DFT results

compound; symmetry; system; method; remark; result
CTeO₅; P1̄, triclinic; -; r2SCAN+rVV10; -; volume 12.3 Å³/atom
Ge₂SbTe₂; R3m, rhombohedral; -; vdW-DF3-opt2; -; net magnetic moment 0.00 μB/atom
La₂Re₃O₉; P6₃/m, hexagonal; -; HSE06; -; formation energy -2.17 eV/atom
rock-salt ZrO; Fm-3m; -; r2SCAN+rVV10; -; "density 7.50 g/cm³; cohesive energy 6.93 eV/atom; states at Fermi level 0.439 per eV per atom"
KNiO2; C2/m; -; r2SCAN; -; "largest atomic moment 0.85 μB; magnetisation 0.00 T; lead of parallel spins over the best other order -1 meV per magnetic atom"
Rb₃LuNb₂O₈; P3̄m1, trigonal; -; G₀W₀@r2SCAN; -; calculated excess of the least direct gap over the band gap by G0W0, before the exciton 0.10 eV
Al4GeO8; P21/c; -; HSE06; -; "Young's modulus in HSE06 397 GPa; shear modulus in HSE06 160 GPa; bulk modulus 254 GPa"
CaBe₃O₄; P6̄2c, hexagonal; -; a search for other structures (HSE06, from learned potentials' guesses); -; height above the crystal of the lowest other structure that a search finds -6 meV per atom
IrPtSnSiSb; P2₁/c, monoclinic; -; r2SCAN+rVV10; -; volume 19.6 Å³/atom
SrNb; P2₁/c, monoclinic; -; r2SCAN; the magnetic order is undecided; "largest atomic moment 0.05 μB; magnetisation 0.00 T; size of the spin polarisation at Fermi level 4 %"
Ba4MgZnIr2O12; P21/m; -; r2SCAN; -; gain of a spin spiral over the lowest collinear order 1.7 meV per magnetic atom
Mg₂NbN₃; P4₂/mmc, tetragonal; -; r2SCAN; -; "density 3.14 g/cm³; energy above competing phases 471 meV/atom; cohesive energy 4.81 eV/atom; states at Fermi level 0.18 per eV per atom"
ZrNbFe2Co2Ga2; P-4m2; (112) surface; r2SCAN+rVV10; -; work function 4.47 eV
AlSi3; P-1; -; r2SCAN; -; "density 2.33 g/cm³; energy above competing phases 84 meV/atom; cohesive energy 4.32 eV/atom; states at Fermi level 0.10 per eV per atom"
Nb₄Rh₃B₆; Cc, monoclinic; -; r2SCAN; -; formation energy -0.65 eV/atom
Cr₂Ge₃O₉; C2/c, monoclinic; -; r2SCAN; -; volume 9.5 Å³/atom
PtTiF₇; I4/mmm, tetragonal; -; r2SCAN+rVV10; -; net magnetic moment 0.00 μB/atom
CoRhSi; Pnma, orthorhombic; -; r2SCAN; -; "largest atomic moment 1.15 μB; magnetisation 0.45 T; size of the spin polarisation at Fermi level 62 %; lead of parallel spins over the best other order 16 meV per magnetic atom"
Cu₃InO₃; I4₁32, cubic; -; r2SCAN; -; "density 5.49 g/cm³; energy above competing phases 211 meV/atom; cohesive energy 4.01 eV/atom"
BiMo₂O₇; Pnma, orthorhombic; -; r2SCAN+rVV10; -; net magnetic moment 0.00 μB/atom
Ca₃SiO₅; P6₃mc, hexagonal; -; diffusion Monte Carlo on cohesion (with LDA's fixed nodes); -; cohesive energy by diffusion Monte Carlo 6.02 eV per atom
NiPd2O3; Pm; -; r2SCAN; -; "largest atomic moment 1.62 μB; magnetisation 0.00 T; size of the spin polarisation at Fermi level 0.00 %; lead of parallel spins over the best other order -108 meV per magnetic atom"
Sc₃N(0001) surface; R3̄m, rhombohedral; -; r2SCAN; -; surface energy 1.32 J/m2
Ga2B3; P-3; -; r2SCAN; -; calculated band gap 0.00 eV
FeNb₂O₇; P2/c, monoclinic; -; r2SCAN+U+rVV10; -; net magnetic moment 0.00 μB/atom
SiB₅C(111) surface; Cm, monoclinic; -; r2SCAN; may be polar; surface energy 2.56 J/m2
AgNbO4; Immm; -; r2SCAN; -; "density 5.51 g/cm³; energy above competing phases 276 meV/atom; cohesive energy 4.92 eV/atom; states at Fermi level 0.19 per eV per atom"
CoMnGaCrN₄; P4/nmm, tetragonal; -; r2SCAN; the magnetic order is undecided; net magnetic moment 0.01 μB/atom
BeAl₃B₆O₁₃(OH)₃; R3m, rhombohedral; -; r2SCAN; -; formation energy -2.53 eV/atom
Mn₂Ni(012) surface; Pnma, orthorhombic; -; r2SCAN; -; surface energy 1.96 J/m2
BiNi₂AlO₆; P1̄, triclinic; -; r2SCAN+U+rVV10; -; formation energy -1.67 eV/atom
RuV2O5; P1; -; r2SCAN+U; -; calculated least direct gap 0.26 eV